Calculated properties

crystal, symmetry, case, theory, remark, result
Ga₂BAl₃N₆, "P31m, No. 157", "ε_biax = +2% in the (0001) plane, all other strains zero", DFT-LDA, -, harmonic mean of the directional hole effective masses 0.631 m₀
BaSnO2, P4mm, -, r2SCAN+rVV10, -, harmonic mean of the directional hole effective masses 0.965 m₀
Bi₃Te₂Se, "P3m1, No. 156", biaxially strained by -1.6% in the (0001) plane, PBE+D3(BJ), doubtful: the gap is so narrow that the bands may be inverted, harmonic mean of the directional hole effective masses 0.134 m₀
In6CrO12, R-3, -, PBEsol+U, -, harmonic mean of the directional hole effective masses 7.060 m₀
HfZrO₄ (HZO), "P4̄m2, No. 115", -, GLLB-SC, doubtful, harmonic mean of the directional hole effective masses 1.734 m₀
Zn7S4Se3, R3m, -0.8% biaxial strain in the (0001) plane, r²SCAN, -, harmonic mean of the directional hole effective masses 0.424 m₀; energy difference ΔE with respect to the unstrained lattice 1.355 meV per atom; mean in-plane normal stress in the tension-positive convention -1.194 GPa
BaSrZrTiO₆, "Pmmm, No. 47", under 4 GPa pressure, GGA-PBE, -, harmonic mean of the directional hole effective masses 1.266 m₀
GaAl₂Sb₃, "I4̄m2, No. 119", -, GGA-PBEsol, -, harmonic mean of the directional hole effective masses 0.121 m₀; modulus of rigidity (Hill average) 29.59 GPa; E_Hill 74.90 GPa; elastic modulus C11 98.06 GPa; elastic modulus C12 22.14 GPa
Mg₄S₃Te, "Pm, No. 6", -, GGA-PBEsol, doubtful, harmonic mean of the directional hole effective masses 0.663 m₀
Ge₃Si₃N₈, "P6̄, No. 174", -, GLLB-SC, doubtful, harmonic mean of the directional hole effective masses 7.839 m₀
willemite-II silicon nitride, "I4̄3d, No. 220", biaxially strained by +1% in the (111) plane, GGA-PBE, doubtful, harmonic mean of the directional hole effective masses 1.320 m₀; energy difference ΔE with respect to the unstrained lattice 3.455 meV per atom
K4TiCO6, C2, -, GGA-PBEsol, doubtful, harmonic mean of the directional hole effective masses 2.543 m₀
KLiNb2O6, C2, +2.4% biaxial strain in the (001) plane, r²SCAN, doubtful, harmonic mean of the directional hole effective masses 1.985 m₀
CdPtH₆, "R3̄, No. 148", under 3 GPa pressure, GGA-PBEsol, doubtful, harmonic mean of the directional hole effective masses 0.491 m₀
Sr₂AlNbO₆ (strontium aluminum niobate), "P4/mmm, No. 123", -, mBJ, doubtful, harmonic mean of the directional hole effective masses 1.458 m₀
matlockite-type SrFBr, "P4/nmm, No. 129", under uniaxial strain of -2% in the [110] direction, r²SCAN, doubtful, harmonic mean of the directional hole effective masses 1.537 m₀
RbGaH₄, "I4̄m2, No. 119", -, r²SCAN, -, harmonic mean of the directional hole effective masses 0.959 m₀
Cu₂Al₂Se₃Te, "C2, No. 5", "uniaxial ε_[100] = +1.6%, ε⊥ = 0", GGA-PBEsol, -, harmonic mean of the directional hole effective masses 0.303 m₀
NaLiMn₂O₄, "P2, No. 3", -, GGA-PBE, -, harmonic mean of the directional hole effective masses 0.924 m₀; maximum local spin moment 3.727 Bohr magnetons
ScGe₂SbSe₅, "P3m1, No. 156", -, rVV10, -, harmonic mean of the directional hole effective masses 0.750 m₀
PbSrTi₂O₆, "P4/mmm, No. 123", -, GGA-PBE, doubtful, harmonic mean of the directional hole effective masses 1.467 m₀
SnGe₂Si₃N₈, "C2, No. 5", -, rSCAN, doubtful, harmonic mean of the directional hole effective masses 1.372 m₀
WMo3S8, Imm2, +0.5% biaxial strain in the (010) plane, GFN1-xTB (tight binding), doubtful: it relaxed to a cell whose proportions differ from the given one's by over 8%, harmonic mean of the directional hole effective masses 0.916 m₀; energy difference ΔE with respect to the unstrained lattice 0.549 meV per atom; mean in-plane normal stress in the tension-positive convention 0.983 GPa
GeSiO₄, "P2₁, No. 4", biaxially strained by +3% in the (001) plane, DFT-LDA, doubtful, harmonic mean of the directional hole effective masses 2.721 m₀; energy difference ΔE with respect to the unstrained lattice 2.332 meV per atom